First-principles data

| Formula | Space group | Functional | Result |
|---|---|---|---|
| cubic CoGe | - | DFT-PBEsol | density of states within about 0.2 eV of the Fermi energy 0.370 states/eV per atom; max. atomic spin moment ms 0.000 μ_B |
| Cs4NBr | P-43m | DFT-PBEsol | ΔHf -0.19 eV per atom |